Relaxed structures from a DFT study of C on O's site next to La on Hf's site in HfO2 (P21/c); at a 4-fold site of O

They can include metastable forms, forms that only their symmetry keeps from distorting, and reference structures, such as a clean host or a free molecule. Many lattices were held, and may come from another functional. Learned potentials proposed many of the starting structures, and made any amorphous part.

A supercell with the defect (1 C, 31 Hf, 1 La and 63 O atoms, net moment 1 μB), relaxed in r2SCAN:
96
Lattice="1.7293 0 -10.4475 9.3624 0 5.2101 -5.1136 -10.3633 0.0068" pbc="T T T"
O -1.437 -8.646 -9.651
Hf 0.413 -2.397 -9.381
Hf 0.256 -7.735 -9.104
Hf -2.527 -10.193 -8.909
O 4.368 -0.808 -8.659
O -0.827 -6.079 -8.618
O 1.068 -9.138 -7.858
O 0.953 -3.817 -7.912
O 1.559 -1.344 -7.747
O 1.412 -6.669 -7.629
O -1.743 -9.493 -7.023
O 3.387 -4.355 -6.91
Hf -0.039 -5.387 -6.736
Hf 5.113 -5.391 -6.713
Hf 5.075 -0.243 -6.726
Hf 2.201 -8.025 -6.254
Hf 2.192 -2.854 -6.343
Hf 7.279 -2.794 -6.309
O -1.197 -6.939 -6.048
O 3.923 -6.929 -6.032
O 3.913 -1.752 -6.049
O 5.696 -9.091 -5.377
O 0.611 -9.121 -5.292
O 0.625 -3.93 -5.342
O 5.736 -3.914 -5.302
O 1.11 -6.433 -5.113
O 6.251 -6.439 -5.115
O 6.22 -1.256 -5.111
O 1.116 -1.244 -5.147
O -2.203 -8.614 -4.405
O 2.928 -8.63 -4.361
O 8.044 -3.46 -4.417
O 2.91 -3.411 -4.384
Hf -0.456 -2.345 -4.193
Hf 4.672 -7.56 -4.142
Hf -0.457 -7.543 -4.15
Hf 4.642 -2.376 -4.138
Hf 1.753 -10.164 -3.687
Hf -3.345 -10.15 -3.707
Hf 1.789 -4.973 -3.739
Hf 6.86 -4.955 -3.684
O -1.645 -5.997 -3.528
O 8.605 -0.854 -3.451
O 3.498 -0.826 -3.453
O 3.506 -6.031 -3.438
O 0.252 -3.782 -2.82
O 0.179 -9.016 -2.707
O 5.294 -9.042 -2.732
O 5.27 -3.841 -2.706
O 0.702 -6.501 -2.57
O 5.773 -6.53 -2.506
O 0.685 -1.298 -2.53
O 5.797 -1.334 -2.512
O -2.596 -9.463 -1.801
O 2.476 -9.522 -1.767
Hf -0.866 -5.167 -1.767
O 2.464 -4.337 -1.783
O 7.567 -4.346 -1.781
Hf 9.346 -0.235 -1.558
Hf 4.199 -5.4 -1.528
Hf 4.248 -0.204 -1.532
Hf 1.281 -8.016 -1.118
Hf 6.44 -7.991 -1.101
Hf 6.418 -2.812 -1.084
Hf 1.367 -2.74 -1.114
O 3.097 -1.695 -0.859
O 8.165 -1.747 -0.862
O -1.786 -6.921 -0.785
O 2.936 -6.855 -0.779
O -0.304 -3.769 -0.29
C -0.539 -6.61 -0.196
O -0.28 -9.179 -0.052
O 4.859 -9.12 -0.133
O 4.844 -3.936 -0.107
O 5.324 -6.454 0.073
O 5.392 -1.274 0.103
O 0.238 -1.212 0.079
O 1.978 -8.532 0.838
O 7.165 -3.436 0.817
O 2.057 -3.275 0.775
Hf 3.815 -7.599 1.07
Hf 3.788 -2.354 1.084
La 0.89 -5.162 1.351
Hf 0.89 -10.164 1.529
Hf 5.939 -4.967 1.496
O 7.755 -0.821 1.745
O 2.902 -6.036 1.849
O 4.438 -9.024 2.502
O 4.41 -3.828 2.513
O 4.931 -1.339 2.722
O 5.104 -6.535 2.762
O 1.646 -9.499 3.42
O 6.683 -4.315 3.393
Hf 8.459 -0.224 3.678
Hf 5.537 -8.028 4.117
O 7.263 -1.706 4.385

A supercell with the defect (1 C, 31 Hf, 1 La and 63 O atoms, net moment 1 μB), relaxed in HSE06:
96
Lattice="1.7293 0 -10.4475 9.3624 0 5.2101 -5.1136 -10.3633 0.0068" pbc="T T T"
O -1.414 -8.673 -9.684
Hf 0.407 -2.395 -9.379
Hf 0.251 -7.731 -9.102
Hf -2.521 -10.191 -8.909
O -0.845 -6.101 -8.595
O 4.351 -0.836 -8.635
O 1.075 -9.142 -7.875
O 0.96 -3.815 -7.913
O 1.553 -1.337 -7.739
O 1.401 -6.668 -7.623
O -1.719 -9.458 -7.053
O 3.405 -4.322 -6.936
Hf -0.045 -5.386 -6.734
Hf 5.106 -5.395 -6.712
Hf 5.075 -0.242 -6.729
Hf 2.205 -8.023 -6.255
Hf 2.198 -2.852 -6.341
Hf 7.283 -2.798 -6.309
O -1.214 -6.909 -6.021
O 3.902 -6.9 -5.995
O 3.896 -1.721 -6.024
O 5.703 -9.085 -5.389
O 0.624 -9.117 -5.303
O 0.636 -3.929 -5.348
O 5.747 -3.912 -5.308
O 1.099 -6.434 -5.106
O 6.24 -6.443 -5.106
O 6.21 -1.258 -5.105
O 1.102 -1.245 -5.137
O 2.942 -8.654 -4.385
O -2.186 -8.639 -4.43
O 8.058 -3.482 -4.437
O 2.926 -3.434 -4.407
Hf -0.46 -2.345 -4.192
Hf 4.666 -7.558 -4.138
Hf -0.46 -7.54 -4.149
Hf 4.638 -2.374 -4.138
Hf 1.758 -10.164 -3.689
Hf -3.341 -10.149 -3.707
Hf 1.793 -4.973 -3.739
Hf 6.861 -4.953 -3.683
O -1.655 -6.02 -3.498
O 3.489 -6.055 -3.41
O 8.592 -0.875 -3.43
O 3.482 -0.849 -3.43
O 0.256 -3.788 -2.825
O 0.192 -9.017 -2.717
O 5.309 -9.045 -2.741
O 5.28 -3.842 -2.713
O 0.695 -6.497 -2.565
O 5.76 -6.526 -2.495
O 0.674 -1.294 -2.521
O 5.786 -1.329 -2.504
O 2.495 -9.497 -1.796
O -2.583 -9.437 -1.827
Hf -0.858 -5.166 -1.762
O 2.48 -4.309 -1.81
O 7.58 -4.323 -1.803
Hf 9.344 -0.235 -1.558
Hf 4.192 -5.399 -1.526
Hf 4.242 -0.201 -1.534
Hf 1.288 -8.021 -1.122
Hf 6.446 -7.991 -1.101
Hf 6.422 -2.811 -1.084
Hf 1.373 -2.738 -1.112
O -1.776 -6.902 -0.761
O 2.914 -6.825 -0.752
O 3.079 -1.66 -0.832
O 8.152 -1.724 -0.841
O -0.291 -3.76 -0.294
C -0.539 -6.601 -0.182
O -0.26 -9.177 -0.069
O 4.873 -9.118 -0.143
O 4.858 -3.935 -0.114
O 5.307 -6.455 0.085
O 5.382 -1.28 0.111
O 0.226 -1.21 0.09
O 2.082 -3.304 0.744
O 2.008 -8.585 0.799
O 7.181 -3.458 0.792
Hf 3.807 -7.601 1.065
Hf 3.785 -2.355 1.084
La 0.883 -5.149 1.361
Hf 0.895 -10.166 1.523
Hf 5.949 -4.967 1.498
O 7.737 -0.852 1.773
O 2.846 -6.109 1.899
O 4.449 -9.024 2.492
O 4.416 -3.841 2.501
O 4.919 -1.344 2.731
O 5.092 -6.524 2.774
O 1.658 -9.475 3.395
O 6.704 -4.287 3.37
Hf 8.45 -0.227 3.679
Hf 5.531 -8.033 4.11
O 7.247 -1.685 4.411

A supercell with the defect (1 C, 31 Hf, 1 La and 63 O atoms, net moment 1 μB), relaxed in PBEsol:
96
Lattice="1.7293 0 -10.4475 9.3624 0 5.2101 -5.1136 -10.3633 0.0068" pbc="T T T"
O -1.437 -8.644 -9.653
Hf 0.414 -2.392 -9.379
Hf 0.261 -7.732 -9.103
Hf -2.53 -10.188 -8.909
O 4.363 -0.81 -8.656
O -0.827 -6.08 -8.617
O 1.071 -9.136 -7.854
O 0.954 -3.819 -7.912
O 1.557 -1.345 -7.748
O 1.415 -6.666 -7.631
O -1.74 -9.492 -7.026
O 3.388 -4.353 -6.92
Hf -0.038 -5.392 -6.735
Hf 5.113 -5.395 -6.717
Hf 5.077 -0.247 -6.725
Hf 2.2 -8.029 -6.254
Hf 2.19 -2.859 -6.344
Hf 7.275 -2.8 -6.309
O -1.2 -6.937 -6.044
O 3.922 -6.927 -6.03
O 3.909 -1.751 -6.046
O 5.696 -9.094 -5.375
O 0.612 -9.122 -5.29
O 0.625 -3.931 -5.341
O 5.735 -3.916 -5.302
O 1.109 -6.432 -5.115
O 6.253 -6.44 -5.118
O 6.22 -1.256 -5.112
O 1.116 -1.243 -5.148
O -2.199 -8.616 -4.407
O 2.931 -8.63 -4.362
O 8.045 -3.46 -4.418
O 2.914 -3.413 -4.39
Hf -0.454 -2.34 -4.193
Hf 4.675 -7.555 -4.141
Hf -0.456 -7.538 -4.148
Hf 4.645 -2.371 -4.137
Hf 1.75 -10.158 -3.686
Hf -3.348 -10.145 -3.706
Hf 1.79 -4.969 -3.741
Hf 6.858 -4.952 -3.686
O -1.65 -6.001 -3.524
O 3.506 -6.032 -3.437
O 8.602 -0.854 -3.449
O 3.494 -0.828 -3.447
O 0.257 -3.779 -2.818
O 0.179 -9.014 -2.705
O 5.294 -9.041 -2.73
O 5.271 -3.841 -2.705
O 0.702 -6.501 -2.57
O 5.774 -6.53 -2.507
O 0.684 -1.299 -2.531
O 5.796 -1.335 -2.513
O -2.592 -9.459 -1.802
O 2.476 -9.523 -1.769
Hf -0.859 -5.165 -1.768
O 2.469 -4.336 -1.789
O 7.57 -4.345 -1.784
Hf 9.347 -0.238 -1.557
Hf 4.203 -5.404 -1.528
Hf 4.252 -0.206 -1.53
Hf 1.281 -8.015 -1.113
Hf 6.438 -7.997 -1.101
Hf 6.416 -2.816 -1.085
Hf 1.368 -2.747 -1.113
O 3.093 -1.691 -0.854
O 8.162 -1.746 -0.86
O -1.773 -6.924 -0.781
O 2.939 -6.856 -0.779
O -0.304 -3.77 -0.286
C -0.535 -6.606 -0.195
O 4.861 -9.12 -0.13
O 4.845 -3.935 -0.107
O -0.28 -9.173 -0.048
O 5.325 -6.451 0.072
O 5.391 -1.271 0.101
O 0.238 -1.214 0.079
O 1.987 -8.54 0.834
O 7.169 -3.438 0.815
O 2.06 -3.286 0.77
Hf 3.818 -7.59 1.073
Hf 3.787 -2.35 1.083
La 0.876 -5.156 1.355
Hf 0.89 -10.159 1.529
Hf 5.938 -4.962 1.495
O 2.887 -6.033 1.846
O 7.751 -0.826 1.75
O 4.438 -9.024 2.505
O 4.411 -3.827 2.513
O 4.929 -1.34 2.721
O 5.096 -6.537 2.757
O 1.649 -9.499 3.418
O 6.684 -4.319 3.394
Hf 8.46 -0.232 3.679
Hf 5.531 -8.034 4.117
O 7.26 -1.707 4.388

A supercell with the defect (1 C, 31 Hf, 1 La and 63 O atoms, net moment 1 μB), relaxed in RPBE:
96
Lattice="1.7293 0 -10.4475 9.3624 0 5.2101 -5.1136 -10.3633 0.0068" pbc="T T T"
O -1.478 -8.589 -9.597
Hf 0.42 -2.403 -9.38
Hf 0.266 -7.734 -9.105
Hf -2.532 -10.195 -8.906
O -0.793 -6.037 -8.659
O 4.398 -0.755 -8.703
O 0.951 -3.827 -7.916
O 1.057 -9.126 -7.833
O 1.569 -1.357 -7.758
O 1.439 -6.662 -7.646
O -1.786 -9.556 -6.97
O 3.349 -4.415 -6.88
Hf -0.033 -5.388 -6.742
Hf 5.113 -5.385 -6.725
Hf 5.075 -0.244 -6.72
Hf 2.199 -8.023 -6.253
Hf 2.191 -2.862 -6.349
Hf 7.276 -2.793 -6.308
O -1.162 -6.994 -6.097
O 3.959 -6.977 -6.091
O 3.946 -1.809 -6.095
O 5.685 -9.104 -5.363
O 0.596 -9.129 -5.276
O 0.61 -3.932 -5.336
O 5.719 -3.922 -5.295
O 1.135 -1.238 -5.161
O 1.126 -6.428 -5.125
O 6.265 -6.431 -5.131
O 6.236 -1.252 -5.118
O -2.232 -8.57 -4.362
O 8.017 -3.417 -4.377
O 2.902 -8.582 -4.319
O 2.883 -3.369 -4.348
Hf -0.456 -7.544 -4.151
Hf -0.453 -2.341 -4.197
Hf 4.678 -7.559 -4.146
Hf 4.645 -2.378 -4.138
Hf 1.75 -10.162 -3.679
Hf -3.35 -10.149 -3.707
Hf 1.789 -4.972 -3.74
Hf 6.859 -4.958 -3.685
O -1.623 -5.954 -3.578
O 3.539 -5.986 -3.484
O 3.527 -0.783 -3.494
O 8.631 -0.813 -3.49
O 0.247 -3.77 -2.81
O 0.16 -9.009 -2.692
O 5.275 -9.036 -2.72
O 5.257 -3.837 -2.695
O 0.714 -6.506 -2.576
O 5.79 -6.536 -2.52
O 0.701 -1.304 -2.54
O 5.812 -1.342 -2.52
O -2.619 -9.503 -1.756
Hf -0.872 -5.165 -1.769
O 2.44 -9.567 -1.712
O 2.435 -4.387 -1.738
O 7.541 -4.391 -1.738
Hf 9.346 -0.232 -1.557
Hf 4.206 -5.402 -1.53
Hf 4.253 -0.206 -1.529
Hf 1.272 -8.002 -1.109
Hf 6.435 -7.993 -1.098
Hf 6.416 -2.813 -1.081
Hf 1.364 -2.747 -1.108
O 3.128 -1.753 -0.903
O 8.192 -1.793 -0.904
O -1.768 -6.954 -0.826
O 2.976 -6.912 -0.83
O -0.315 -3.792 -0.273
C -0.532 -6.621 -0.213
O 4.837 -9.121 -0.117
O 4.827 -3.938 -0.096
O -0.306 -9.181 -0.029
O 5.345 -6.45 0.06
O 5.405 -1.265 0.095
O 0.254 -1.213 0.067
O 2.018 -3.24 0.825
O 1.92 -8.436 0.906
O 7.139 -3.393 0.865
Hf 3.813 -7.589 1.077
Hf 3.784 -2.354 1.084
La 0.889 -5.183 1.334
Hf 0.888 -10.158 1.534
Hf 5.928 -4.968 1.496
O 7.79 -0.758 1.69
O 2.964 -5.928 1.764
O 4.42 -9.02 2.516
O 4.403 -3.805 2.529
O 5.108 -6.557 2.743
O 4.947 -1.334 2.711
O 6.647 -4.377 3.444
O 1.621 -9.547 3.464
Hf 8.466 -0.227 3.674
Hf 5.532 -8.029 4.128
O 7.294 -1.755 4.336
